DFT results

At the r²SCAN level, In5As4Sb (space group I-4, No. 82) shows a formation enthalpy of -0.35 eV/atom.
At the optB88-vdW level, Ti3Te2 (space group I4/mmm) (on the lattice of Hf3Te2) shows a DOS near E_F (about ±0.2 eV) of 1.008 states/eV per atom.
At the HSE level, Pd2MgCaGe2 (space group P-3m1, No. 164) shows a DOS near E_F (about ±0.2 eV) of 0.376 states/eV per atom.
At the GGA-PBEsol level, SiSe2 (space group I-42d) (+3.6% biaxial strain in the (001) plane) shows an E_strain of 3.510 meV per atom and a ⟨σ_∥⟩ (tension positive) of 0.682 GPa.
At the HSE level, Ag2Ga2S3Se (space group C2) shows a calculated smallest valence-to-conduction band gap at the same k-point of 2.010 eV.
At the PBEsol+DMFT level, Ti6O (space group P-31m, No. 162) (under uniaxial strain of +3.6% in the [0001] direction) shows a largest local d moment surviving at long times in the paramagnet of 0.140 μ_B, an instantaneous d-shell moment (maximum over sites) of 1.653 μ_B and a m*/m_band of 1.266.
At the SevenNet-l3i5 (machine-learned potential) level, LiAu4Ni (space group P4/mmm, No. 123) (remark: without LO-TO splitting) shows a maximum zone-center phonon frequency (no LO-TO splitting) of 451 1/cm.
At the PBEsol on HSE06 bands+SOC level, Al2InScN4 (space group R3m, No. 160) shows a μ_h (⊥ c, 300 K) of 40.46 cm²/Vs, a c-axis μ_p at room temperature of 188.5 cm²/Vs, a mean in-plane hole mobility at room temperature (plane of strain) of 40.46 cm²/Vs and a component of the hole mobility tensor normal to the strained plane at room temperature of 188.5 cm²/Vs.
At the PET-MAD-S 1.6 (machine-learned potential) level, ZnPdMg (space group Amm2, No. 38) shows a formation enthalpy of -0.51 eV/atom.
According to GGA-PBEsol, RhAu2CsCl6 (space group R-3, No. 148) has a conduction-band effective mass of 1.34 m_e.
According to PET-MAD-S 1.6 (machine-learned potential), Au3Mg2Sb (space group P-3m1, No. 164) (remark: without LO-TO splitting) has a maximum zone-center phonon frequency (no LO-TO splitting) of 251 1/cm.
According to GGA-PBEsol, AgCu (space group P-6m2, No. 187) (using the PdAg cell parameters) (remark: without LO-TO splitting) has a maximum zone-center phonon frequency (no LO-TO splitting) of 153 1/cm.
At the r²SCAN level, La6MoO12 (space group R-3) (at 6 GPa) shows a calculated band gap of 2.72 eV.
At the AM05 level, CuLi4NCl2 (space group Immm, No. 71) shows a conduction-band effective mass of 0.46 m_e.
At the SevenNet-l3i5 (machine-learned potential) level, GaRh6Mo (space group P4/mmm, No. 123) shows a formation enthalpy of -0.31 eV/atom.
According to r2SCAN+rVV10, Pt3Au (space group P-6m2) has a DOS near E_F (about ±0.2 eV) of 1.240 states/eV per atom and a Fermi velocity averaged over the Fermi surface of 3.832 10⁵ m/s.
According to r2SCAN-L, CuRhTi (space group I4mm, No. 107) has a formation enthalpy of -0.47 eV/atom.
At the GGA-PBEsol level, Cu2HfBr6 (space group R-3) shows a formation enthalpy of -1.00 eV/atom.
At the HSE level, PtIrNb6 (space group Pm-3, No. 200) shows a K_0 of 235 GPa.
At the SevenNet-0 (machine-learned potential) level, ZnMg3Se4 (space group Cmmm, No. 65) shows a formation enthalpy of -1.01 eV/atom.
At the rVV10 level, Sr4SbTe2Cl (space group I4/mmm, No. 139) (ε_biax = +2.4% in the (100) plane) shows a calculated smallest valence-to-conduction band gap at the same k-point of 1.146 eV.
According to r²SCAN, NdCsS2 (space group P63/mmc, No. 194) (ε_biax = -1.5% in the (0001) plane) has a volume per atom of 30.5 Å³/atom.
According to PET-OMat-S (machine-learned potential), Pd5Mn (space group P-62m, No. 189) (sheared by +4.5% between the [1-100] and [11-20] axes) (remark: not the ground state; without LO-TO splitting) has a maximum zone-center phonon frequency (no LO-TO splitting) of 207 1/cm.
At the GGA-PBEsol level, AlCd2LiSe4 (space group I-4, No. 82) (8 GPa) shows a lowest optical-branch frequency at the BZ center (negative for an imaginary mode) of 21.80 1/cm, an average high-frequency dielectric constant of 6.294, a n_avg (long-wavelength limit, mean over directions) of 2.509 and a refractive index difference n_e − n_o of -0.044.